{"compound": "CsCl-type InPd", "system": "uniaxially strained by +0.8% along [110]", "method": "r2SCAN", "mean density of states in a window of roughly ±0.2 eV centred on EF [states/eV per atom]": 0.311, "Fermi velocity averaged over the Fermi surface [10⁵ m/s]": 11.14, "E_strain [meV per atom]": 0.198, "applied uniaxial stress (σ > 0 for tension) [GPa]": 0.731}
{"compound": "Ti3Co2Cu", "space_group": "P4/mmm", "system": "-3% biaxial strain in the (001) plane", "method": "PBEsol", "mean density of states in a window of roughly ±0.2 eV centred on EF [states/eV per atom]": 1.154, "spin polarization near the Fermi level [%]": 22.68, "maximum local spin moment [Bohr magnetons]": 0.619, "E_strain [meV per atom]": 8.780, "half-trace of the in-plane stress tensor (compression negative) [GPa]": -3.052}
{"compound": "LaPdCuZn", "space_group": "R3m", "method": "MS1", "mean density of states in a window of roughly ±0.2 eV centred on EF [states/eV per atom]": 0.590, "Fermi velocity averaged over the Fermi surface [10⁵ m/s]": 5.140}
{"compound": "Ta2P3", "space_group": "P-6m2", "system": "same cell size and shape as Mo2P3", "method": "LAK", "mean density of states in a window of roughly ±0.2 eV centred on EF [states/eV per atom]": 0.577}
{"compound": "SrCaPtCu", "space_group": "F-43m", "system": "on the lattice of SrCaPtAu", "method": "r2SCAN", "mean density of states in a window of roughly ±0.2 eV centred on EF [states/eV per atom]": 0.527, "Fermi velocity averaged over the Fermi surface [10⁵ m/s]": 6.059, "direction-averaged Drude plasma frequency [eV]": 5.009, "direction-averaged ρλ [10⁻¹⁶ Ω m²]": 13.87}
{"compound": "Co2Zn3Y", "space_group": "Cmmm", "method": "r²SCAN+rVV10", "mean density of states in a window of roughly ±0.2 eV centred on EF [states/eV per atom]": 0.486, "spin polarization near the Fermi level [%]": -4.44, "maximum local spin moment [Bohr magnetons]": 1.536}
{"compound": "V6Pd2CuAu", "space_group": "Amm2", "system": "-1% uniaxial strain along [001]", "method": "PBEsol", "mean density of states in a window of roughly ±0.2 eV centred on EF [states/eV per atom]": 0.854, "E_strain [meV per atom]": 0.244, "applied uniaxial stress (σ > 0 for tension) [GPa]": -0.820}
{"compound": "VZr2N3", "space_group": "Amm2", "system": "same cell size and shape as Nb2VN3", "method": "PBEsol", "mean density of states in a window of roughly ±0.2 eV centred on EF [states/eV per atom]": 0.489, "direction-averaged Drude plasma frequency [eV]": 3.599, "direction-averaged ρλ [10⁻¹⁶ Ω m²]": 13.47}
{"compound": "CoIrZrMg", "space_group": "F-43m", "system": "biaxially strained by +3% in the (110) plane", "method": "MN15-L", "mean density of states in a window of roughly ±0.2 eV centred on EF [states/eV per atom]": 0.344, "Fermi velocity averaged over the Fermi surface [10⁵ m/s]": 3.525}
{"compound": "Pd3Au", "space_group": "I4/mmm", "system": "at 8 GPa", "method": "HSE06", "mean density of states in a window of roughly ±0.2 eV centred on EF [states/eV per atom]": 0.895, "Fermi velocity averaged over the Fermi surface [10⁵ m/s]": 4.162}
{"compound": "CsVTe3", "space_group": "C2221", "method": "PBEsol", "mean density of states in a window of roughly ±0.2 eV centred on EF [states/eV per atom]": 0.273}
{"compound": "Ag3PdZr4", "space_group": "P4/mmm", "method": "AM05", "mean density of states in a window of roughly ±0.2 eV centred on EF [states/eV per atom]": 1.023}
{"compound": "Mo5Nb", "space_group": "Cmmm", "method": "r²SCAN+SOC", "mean density of states in a window of roughly ±0.2 eV centred on EF [states/eV per atom]": 0.490}
{"compound": "WNbSSe3", "space_group": "P3m1", "method": "optPBE-vdW", "mean density of states in a window of roughly ±0.2 eV centred on EF [states/eV per atom]": 0.482, "G_VRH [GPa]": 24.58, "E_Hill [GPa]": 61.90, "C11 [GPa]": 158.5, "C12 [GPa]": 46.19, "C13 [GPa]": 8.35}
{"compound": "Zn2CuAl", "space_group": "Cmmm", "method": "LDA", "mean density of states in a window of roughly ±0.2 eV centred on EF [states/eV per atom]": 0.297, "Fermi velocity averaged over the Fermi surface [10⁵ m/s]": 10.32}
{"compound": "CdAuBaGe2", "space_group": "I-4m2", "method": "PBEsol", "mean density of states in a window of roughly ±0.2 eV centred on EF [states/eV per atom]": 0.270, "G_VRH [GPa]": 33.05, "E_Hill [GPa]": 84.97, "C11 [GPa]": 110.4, "C12 [GPa]": 33.01, "C13 [GPa]": 52.20}
{"compound": "TiSe", "space_group": "P63/mmc", "system": "+0.5% uniaxial strain along [0001]", "method": "HSE06", "mean density of states in a window of roughly ±0.2 eV centred on EF [states/eV per atom]": 0.345, "Fermi velocity averaged over the Fermi surface [10⁵ m/s]": 3.068, "E_strain [meV per atom]": 0.230, "applied uniaxial stress (σ > 0 for tension) [GPa]": 1.135}
{"compound": "Zr4GaZnC2", "space_group": "P-6m2", "method": "AM05", "mean density of states in a window of roughly ±0.2 eV centred on EF [states/eV per atom]": 0.626}
{"compound": "Hf2Y", "space_group": "R-3m", "method": "PBEsol", "mean density of states in a window of roughly ±0.2 eV centred on EF [states/eV per atom]": 1.219, "Fermi velocity averaged over the Fermi surface [10⁵ m/s]": 2.869, "G_VRH [GPa]": 38.65, "E_Hill [GPa]": 99.22, "C11 [GPa]": 129.2, "C12 [GPa]": 58.60}
{"compound": "CaPtMnSi2", "space_group": "I-4m2", "method": "PBEsol", "mean density of states in a window of roughly ±0.2 eV centred on EF [states/eV per atom]": 0.739, "spin polarization near the Fermi level [%]": -51.52, "maximum local spin moment [Bohr magnetons]": 1.436}
{"compound": "ZnNi2La2", "space_group": "Immm", "method": "HSE06", "mean density of states in a window of roughly ±0.2 eV centred on EF [states/eV per atom]": 0.543}
{"compound": "CdAu3Y4", "space_group": "P4/mmm", "method": "LDA", "mean density of states in a window of roughly ±0.2 eV centred on EF [states/eV per atom]": 0.697}
{"compound": "SrRh2As2", "space_group": "I4/mmm", "method": "rev-vdW-DF2", "mean density of states in a window of roughly ±0.2 eV centred on EF [states/eV per atom]": 0.673}
{"compound": "Co2AgAl", "space_group": "P3m1", "system": "+2% uniaxial strain along [1-100]", "method": "rMS-RPBEl", "mean density of states in a window of roughly ±0.2 eV centred on EF [states/eV per atom]": 0.570, "Fermi velocity averaged over the Fermi surface [10⁵ m/s]": 3.493, "spin polarization near the Fermi level [%]": -41.33, "maximum local spin moment [Bohr magnetons]": 1.952}